{"compound": "MoS₂", "system": "two-dimensional crystal, uniaxially strained in-plane by +1.5%, normal to a shortest lattice vector, remaining dimensions unchanged", "method": "REBO (force field)", "E_strained − E_unstrained [meV/atom]": 3.098, "uniaxial stress as force per unit width (positive for tension) [N/m]": 2.269}
{"compound": "trigonal GeBiSb₃Te₇", "space_group": "P3m1", "system": "+2% (0001) biaxial strain", "method": "rev-vdW-DF2", "E_strained − E_unstrained [meV/atom]": 5.210, "average in-plane stress (σ_xx + σ_yy)/2 (tensile > 0) [GPa]": 1.283}
{"compound": "bcc Sr", "system": "+1.6% (001) biaxial strain", "method": "PET-MAD-S 1.6 (machine-learned potential)", "E_strained − E_unstrained [meV/atom]": 0.385, "average in-plane stress (σ_xx + σ_yy)/2 (tensile > 0) [GPa]": 0.095}
{"compound": "ZnGeN2", "space_group": "R3m", "system": "+2.25% shear strain between [11-20] and [1-100]", "method": "SevenNet-l3i5 (machine-learned potential)", "E_strained − E_unstrained [meV/atom]": 1.476, "shear component of the stress tensor [GPa]": 1.765}
{"compound": "MgNd2Cu2", "space_group": "P4/mbm", "system": "-1.6% biaxial strain in the (001) plane", "method": "MACE-MPA-0 (machine-learned potential)", "E_strained − E_unstrained [meV/atom]": 1.933, "average in-plane stress (σ_xx + σ_yy)/2 (tensile > 0) [GPa]": -0.787}
{"compound": "Co2ZrSi2", "space_group": "I4/mmm", "system": "-2% biaxial strain in the (110) plane", "method": "SevenNet-l3i5 (machine-learned potential)", "E_strained − E_unstrained [meV/atom]": 10.96, "average in-plane stress (σ_xx + σ_yy)/2 (tensile > 0) [GPa]": -6.568}
{"compound": "cubic SiTi", "space_group": "Fm3̄m", "system": "-1.5% biaxial (001) strain at constant perpendicular cell length", "method": "PET-MAD-S 1.6 (machine-learned potential)", "E_strained − E_unstrained [meV/atom]": 7.595, "average in-plane stress (σ_xx + σ_yy)/2 (tensile > 0) [GPa]": -5.295}
{"compound": "tetragonal ordered Hf₀.₇₅Zr₀.₂₅O₂", "space_group": "P4̄2m", "system": "+2.4% biaxial (001) strain at constant perpendicular cell length", "method": "GGA-PBE", "E_strained − E_unstrained [meV/atom]": 21.81, "average in-plane stress (σ_xx + σ_yy)/2 (tensile > 0) [GPa]": 12.51}
{"compound": "orthorhombic ordered PdGe₀.₅Si₀.₅", "space_group": "Pmn2₁", "system": "-0.75% [001] uniaxial strain", "method": "SevenNet-0 (machine-learned potential)", "E_strained − E_unstrained [meV/atom]": 0.168, "σ (uniaxial, tension positive) [GPa]": -0.470}
{"compound": "monoclinic Pb₆CdZnSe₈", "space_group": "P2/m", "system": "+3% (001) biaxial strain", "method": "PET-OMAD-S (machine-learned potential)", "E_strained − E_unstrained [meV/atom]": 8.490, "average in-plane stress (σ_xx + σ_yy)/2 (tensile > 0) [GPa]": 1.714}
{"compound": "In4PAs2Sb", "space_group": "Amm2", "system": "+6.75% shear strain between [001] and [100]", "method": "SevenNet-0 (machine-learned potential)", "E_strained − E_unstrained [meV/atom]": 7.316, "shear component of the stress tensor [GPa]": 1.160}
{"compound": "rutile HfO₂", "system": "+3% (001) biaxial strain", "method": "LDA", "E_strained − E_unstrained [meV/atom]": 25.89, "average in-plane stress (σ_xx + σ_yy)/2 (tensile > 0) [GPa]": 11.11}
{"compound": "HfPtSSe₃", "system": "two-dimensional crystal, in-plane strain: +1%, biaxial", "method": "MACE-MPA-0+D3(BJ) (machine-learned potential)", "E_strained − E_unstrained [meV/atom]": 1.992, "average in-plane stress (tensile positive) [N/m]": 0.840}
{"compound": "orthorhombic CsSnClI₂", "space_group": "Pmmm", "system": "+1% biaxial (001) strain at constant perpendicular cell length", "method": "SevenNet-0 (machine-learned potential)", "E_strained − E_unstrained [meV/atom]": 0.888, "average in-plane stress (σ_xx + σ_yy)/2 (tensile > 0) [GPa]": 0.312}
{"compound": "TiO2-II", "space_group": "Pbcn", "system": "+0.5% uniaxial strain along [001]", "method": "GGA-PBEsol", "E_strained − E_unstrained [meV/atom]": 0.191, "σ (uniaxial, tension positive) [GPa]": 1.327}
{"compound": "hexagonal WMoS₂Se₂", "space_group": "P6̄m2", "system": "+0.5% (0001) biaxial strain", "method": "PET-OMAD-S+D3(BJ) (machine-learned potential)", "E_strained − E_unstrained [meV/atom]": 0.741, "average in-plane stress (σ_xx + σ_yy)/2 (tensile > 0) [GPa]": 1.346}
{"compound": "monoclinic Ge₄SSe₂Te", "space_group": "Pm", "system": "-2% (001) biaxial strain", "method": "rev-vdW-DF2", "E_strained − E_unstrained [meV/atom]": 6.123, "average in-plane stress (σ_xx + σ_yy)/2 (tensile > 0) [GPa]": -2.012}
{"compound": "trigonal Se", "system": "-1.2% (101̄0) biaxial strain", "method": "PBE+D3", "E_strained − E_unstrained [meV/atom]": 1.343, "average in-plane stress (σ_xx + σ_yy)/2 (tensile > 0) [GPa]": -0.699}
{"compound": "monoclinic RbOH", "space_group": "P2₁/m", "system": "+1.6% (001) biaxial strain", "method": "PET-OMAD-S (machine-learned potential)", "E_strained − E_unstrained [meV/atom]": 1.178, "average in-plane stress (σ_xx + σ_yy)/2 (tensile > 0) [GPa]": 0.709}
{"compound": "monoclinic Ba₈NBi₄F", "space_group": "C2/m", "system": "+1% strain along [001], no Poisson relaxation", "method": "LDA", "E_strained − E_unstrained [meV/atom]": 0.773, "σ (uniaxial, tension positive) [GPa]": 0.692}
{"compound": "39R-SiC", "system": "+1.5% (0001) biaxial strain", "method": "PET-OMAD-S (machine-learned potential)", "E_strained − E_unstrained [meV/atom]": 8.020, "average in-plane stress (σ_xx + σ_yy)/2 (tensile > 0) [GPa]": 8.045}
{"compound": "3R-GaSe", "system": "+1.5% biaxial (0001) strain at constant perpendicular cell length", "method": "rVV10", "E_strained − E_unstrained [meV/atom]": 3.783, "average in-plane stress (σ_xx + σ_yy)/2 (tensile > 0) [GPa]": 1.522}
{"compound": "trigonal ordered In₀.₅Ga₀.₅Sb", "space_group": "P3m1", "system": "+1% (0001) biaxial strain", "method": "PBE+D3", "E_strained − E_unstrained [meV/atom]": 1.892, "average in-plane stress (σ_xx + σ_yy)/2 (tensile > 0) [GPa]": 0.943}
{"compound": "orthorhombic RuCo₂NiSi₈", "space_group": "Pmmm", "system": "+0.75% (001) biaxial strain", "method": "r²SCAN", "remark": "doubtful", "E_strained − E_unstrained [meV/atom]": 1.217}